Calculated properties

| crystal | space group | system | functional | remark | result |
|---|---|---|---|---|---|
| the gas-phase dissociative electron attachment e⁻ + (SiF3)2O → SiF3O⁻ + SiF3 | - | parent molecule: hexafluorodisiloxane | B2GP-PLYP-D3(BJ)//ωB97X-D3(BJ) | not checked against measurements | thermochemical threshold energy at 0 K 2.00 eV |
| Cu | Fm-3m | Cl-O pair (Cl on Cu's site and interstitial O), 108-site supercell, 2.57 Å apart, sharing no host neighbours, O beside 5 Cu | r²SCAN | - | change in the relaxation volume on pairing 0.4 Å³; largest displacement of a host atom 0.25 Å; Bader charge of Cl -0.59 e; shortest Cl-Cu distance 2.29 Å; displacement of Cl off the lattice site 0.66 Å; Bader charge of O -1.11 e |
| PtSrSb | P-6m2 | r2SCAN structure | r²SCAN + spin-orbit coupling | without dispersion, so weakly bound layers or chains may lie too far apart | product ρλ of resistivity and mean free path (constant mean free path, along a) 13.3 ×10⁻¹⁶ Ω m²; product ρλ of resistivity and mean free path (constant mean free path, along c) 29.2 ×10⁻¹⁶ Ω m²; product ρλ of resistivity and mean free path (constant mean free path, from the conductivity's mean over directions) 16.3 ×10⁻¹⁶ Ω m² |
| sixth transition state in the aqueous cleavage of the Si-N bond of Si(NH2)2F-NHSiH3 (a cluster model of silicon nitride) by H3PO4 | - | 6 further explicit waters, etchant at 1 mol/L, associative path; at this point: Si-N breaks | ωB97M-V/SMD//B3LYP-D4 | - | Si-N Wiberg bond order (bond to the leaving group) 0.07; intrinsic atomic orbital charge on the central Si 1.90 e; intrinsic atomic orbital charge on the leaving N -1.02 e |
| gas-phase ion-pair dissociation e⁻ + HfCl3(NiPr2) → HfCl2(NiPr2)⁺ (rearranged) + Cl⁻ + e⁻ | - | - | r²SCAN-D4//ωB97X-D3(BJ) | not checked against measurements | thermochemical threshold energy at 0 K 7.90 eV |
| gaseous tris(N,N'-diisopropylformamidinato)indium (In(iPr-fmd)3) | - | C atom (bonded to H, N and 2 C; one of 6 alike), isolated molecule | r²SCAN on r²SCAN+rVV10 geometries | - | Bader charge of C (ground state) 0.46 e; Bader charge of C (with the core hole, counting its charge) -0.69 e; range of the initial-state C 1s shifts over the like atoms (highest less lowest) 0.06 eV |
| monoclinic As2Se3 | P21/c | B_i | HSE06 | a charge may not be stable; a lower state may be missing; this method missed its lab check | highest stable charge 3 e |
| Me-amd-covered Co(0001) | - | 0.85 nm² cell, Me-amd: N,N'-dimethylacetamidinate | rev-vdW-DF2 | not checked against measurements | mean formation energy per adsorbate (1.2 per nm², against CH4(g), NH3(g) and H2(g)) 3.15 eV; mean formation energy per adsorbate (2.4 per nm², against CH4(g), NH3(g) and H2(g)) 3.23 eV; mean formation energy per adsorbate (3.5 per nm², against CH4(g), NH3(g) and H2(g)) 3.50 eV |
| 4H-SiC(0001), with one H on each top Si atom, after replacing 6.1 H per nm² by F | - | reaction H(surface) + 1/2 F2(g) → F(surface) + 1/2 H2(g), 0.98 nm² cell | RPBE//r²SCAN+rVV10 | r2SCAN+rVV10 missed its lab check on metals; on the hexagonally stacked one of this polytype's two terraces | mean reaction energy (from zero up to this coverage) -3.79 eV |
| an adlayer of CN on Si-terminated ZrSi2(021) (axes c < a < b) | - | 0.92 nm² cell | RPBE//rev-vdW-DF2 | not checked against measurements; the surface itself rearranges; at best metastable in rev-vdW-DF2; lies above a mixture of thinner and denser layers in rev-vdW-DF2; may be far too high, as forms that rebuild the surface were set aside | mean formation energy per adsorbate (10.9 per nm², against CH4(g), NH3(g) and H2(g)) 3.12 eV; mean formation energy per adsorbate (14.2 per nm², against CH4(g), NH3(g) and H2(g)) 3.11 eV |
| fluorinated beta-Ga2O3(010), 11.6 F/nm² | - | reaction GaBr2* + F* + SiBr4(g) → GaBr3* + SiFBr3(g) at a top Ga atom (originally bonded to 3 F and 2 O), 1.37 nm² cell | ωB97M-V//r²SCAN+rVV10 | not checked against measurements; a state may be metastable; the surface is metastable, as it has a lower form | reaction energy of the ligand's uptake -0.20 eV |
| the reaction CH3C(CH2)(CH3)N* → CH3C(CH2)CH3* + N* on Al-terminated Al3Ta(110) | - | - | optB88-vdW//rev-vdW-DF2 | not checked against measurements | reaction energy (each species adsorbed separately) 0.30 eV |
| gaseous ScCp2 | - | name: bis(cyclopentadienyl)scandium | ωB97M-V without VV10//ωB97X-D3(BJ) | not checked against measurements | mean static electronic polarizability 20.4 Å³ |
| monoclinic HfO2 | - | Ti_Hf, charge +1, spin 1/2, about C1 symmetry, nucleus: Ti with 7 O at 1.88 to 2.24 Å, part of the defect, 2.07 Å from the atom with the most spin | DD-PBE0 on HSE06 geometries | transition-metal guests' couplings missed their lab check; much of the isotropic part may be the PAW potential's error; the orbital term is left out, and may be large | isotropic ⁴⁷Ti hyperfine coupling a 3.11 MHz |
| Cu4SrAs2 | R-3m | r2SCAN structure | LAK | - | mean Fermi velocity 5.45 ×10⁵ m/s |
| aqueous conversion of [Ta(O2)(OH)3(H2O)2] (distorted pentagonal bipyramidal, singlet, ligand bound by 2 O) to [Ta(O2)(OH)3(H2O)] (octahedral, singlet, ligand bound by 2 O) | - | balanced by liquid water; ligand, in any protonation state: peroxide | ωB97M-V/SMD//B3LYP-D4 with no outer waters | not checked against measurements | standard Gibbs energy change at 25 °C 9.9 kJ/mol |